DFT results

Compound, Space group, Case, Functional, Remark, Result
ε1-copper germanide (0 0 1), No. 59, 13.5 Å thick, SevenNet-0 (machine-learned potential), -, surface energy 0.79 J m-2
Cd8SSeTe6, R3m, "neutral S-on-Te antisite (site 3 of 6), 48-atom cell, from the pure elements", PET-OMAD-S (machine-learned potential), -, formation energy -0.41 eV
tetragonal Zr4CoP, No. 124, -, LAK, -, N(E) within ~0.4 eV of EF 0.893 states/eV per atom
monoclinic W4Mo2C3 (0 1 0), No. 8, 4.5 Å thick, r2SCAN, -, N(E) within ~0.2 eV of EF 0.771 states/eV per atom
monoclinic HfTiSnS6, No. 8, "two-dimensional (2D) nanosheet, 3 layers thick", HSE06+D3(BJ), -, calculated Eg (direct) 1.693 eV
Hf2CoNi6, -, "slab cut parallel to the (001) plane, thickness ≈ 12 Å, indices referred to the ordered cell, Pt substituted for the outermost Ni", r2SCAN, -, calculated band gap Eg 0.00 eV
monoclinic W2Ga2Al7 (0 1 0), No. 12, 8.1 Å thick, rMS-RPBEl, -, work function Φ 3.91 eV
rhombohedral Co7Pt6, No. 166, -, r2SCAN, -, total magnetic moment per atom 1.25 μB per atom
trigonal ordered PtSe1.6Te0.4, No. 164, "point defect Se_{Pt}[0] (site 1 of 3), 45-site supercell, all Δμ = 0 relative to the elemental phases", HSE06+D3(BJ), doubtful: it includes the strain energy of another functional's geometry, formation energy 1.75 eV
tetragonal CaPd4Ge2, No. 136, "point defect Au_{Pd}, substitution level 1/16", MS0, -, N(E) within ~0.4 eV of EF 0.445 states/eV per atom
Ti2RuPt5, Pbam, "neutral Pt-on-Ru antisite, 32-atom cell", PBEsol, -, N(E) within ~0.4 eV of EF 0.490 states/eV per atom
cubic ordered W0.5Mo0.5 (1 1 1), No. 227, 14.5 Å thick, rev-vdW-DF2, -, N(E) within ~0.2 eV of EF 0.526 states/eV per atom
tetragonal LaSn2Sb, No. 123, "point defect As_{Sb}, substitution level 1/8", r2SCAN, -, unit cell dimension a 4.651 Å; lattice parameter c 5.141 Å; mean dopant-site bond length (CN = 12) 3.362 Å; relative change in volume per atom -0.739 %
orthorhombic Au3Cu13, No. 38, "point defect B_{i}[0], supercell of 32 atoms", HSE03, -, N(E) within ~0.4 eV of EF 0.231 states/eV per atom
monoclinic AuBiO2, No. 11, -, r2SCAN+D3(BJ), -, V/N 17.2 Å3/atom
trigonal BaAlP2O8, No. 164, -, PBEsol, -, bulk elastic modulus 82 GPa
Ba3ScHf2O9, P-3m1, "neutral Ba vacancy (site 1 of 2), 30-atom cell", SCAN+rVV10, -, N(E) within ~0.4 eV of EF 0.767 states/eV per atom
NiAs-type aluminum phosphide, -, "point defect Pd_{Al}, substitution level 1/24", PBEsol, -, N(E) within ~0.4 eV of EF 0.188 states/eV per atom
1T-TiS2, P-3m1, "I substituting for S, 1 in 18", PET-OMat-S+D3(BJ) (machine-learned potential), -, energy of substitution 0.31 eV
Ba3CaLa2Nb2O12, Pm, -, PBEsol, doubtful, conduction-band effective mass 1.06 m_e
SrCaAg2As2, P-3m1, -, PBEsol, -, elastic modulus C44 29.80 GPa; ν_VRH 0.258; polycrystalline longitudinal elastic wave velocity vl 4.162 km/s; transverse acoustic velocity vT in polycrystalline form 2.376 km/s; Debye characteristic temperature from elastic data 277.3 K
ordered MoSe1.6Te0.4, -, "point defect Te_{Se}[0] (site 4 of 8) in a sheet, supercell of 30 atoms", HSE06@PBE, doubtful, valence band maximum below the vacuum level 5.18 eV
orthorhombic BaCo2S3, No. 63, "point defect N_{S} (4-fold site), substitution level 1/12", PBEsol+DMFT, -, largest lasting magnetic moment of any d shell in the paramagnetic regime 1.012 μ_B; highest instantaneous on-site magnetic moment of the d electrons 1.729 μ_B
tetragonal Zr2Rh2Au, No. 127, "point defect Mo_{Zr}, substitution level 1/12", r2SCAN, -, unit cell dimension a 7.397 Å; lattice parameter c 3.242 Å; mean dopant-site bond length (CN = 6) 2.607 Å; relative change in volume per atom -1.057 %